First-principles data

- single Cu adatom at a B-type step on Cu(111) with 50% Mn in the edge row, at every other site: transition-state theory on r²SCAN+rVV10 with PBEsol's prefactor (remark: this method missed its lab check on barriers; the added element's arrangement is assumed) rate per path of hopping along the step's foot (25 °C) 1000 s⁻¹, rate per path of hopping along the step's foot (100 °C) 80000 s⁻¹, rate per path of hopping along the step's foot (250 °C) 1.1e+07 s⁻¹, rate per path of hopping along the step's foot (400 °C) 1.8e+08 s⁻¹
- single Ir adatom at a B-type step on Ir(111) with 50% Sb in the edge row, at every other site: transition-state theory on r²SCAN+rVV10 (remark: this method missed its lab check on barriers; the search for paths was incomplete; the adatom is metastable, as it's lower once it enters or rearranges the surface; a saddle lies slightly off the traced path; the added element's arrangement is assumed) rate per path of hopping along the step's foot (25 °C) 0.0040 s⁻¹, rate per path of hopping along the step's foot (100 °C) 3.6 s⁻¹, rate per path of hopping along the step's foot (250 °C) 8300 s⁻¹, rate per path of hopping along the step's foot (400 °C) 610000 s⁻¹
- single tungsten adatom at an A-type step, with its square microfacet, on Ru(0001): transition-state theory on PBEsol (remark: the same calculation in r2SCAN+rVV10 missed its lab check on barriers; the adatom is metastable, as it's lower once it enters or rearranges the surface) rate per path of hopping along the step's foot (25 °C) 3e-09 s⁻¹, rate per path of hopping along the step's foot (100 °C) 5.1e-05 s⁻¹, rate per path of hopping along the step's foot (250 °C) 3.4 s⁻¹, rate per path of hopping along the step's foot (400 °C) 1600 s⁻¹
- single Rh adatom at a B-type step on Rh(111) with 50% Ni in the edge row, at every other site: transition-state theory on PBEsol (remark: the same calculation in r2SCAN+rVV10 missed its lab check on barriers; functionals disagree on its spin; the added element's arrangement is assumed) rate per path of hopping along the step's foot (25 °C) 350 s⁻¹, rate per path of hopping along the step's foot (100 °C) 30000 s⁻¹, rate per path of hopping along the step's foot (250 °C) 4.8e+06 s⁻¹, rate per path of hopping along the step's foot (400 °C) 8e+07 s⁻¹
- isolated Ni adatom at a close-packed step edge of Mo(110): transition-state theory on r²SCAN+rVV10 (remark: this method missed its lab check on barriers; the slab's magnetism may be an artefact) rate per path of hopping along the step's foot (25 °C) 3900 s⁻¹, rate per path of hopping along the step's foot (100 °C) 250000 s⁻¹, rate per path of hopping along the step's foot (250 °C) 2.9e+07 s⁻¹, rate per path of hopping along the step's foot (400 °C) 4e+08 s⁻¹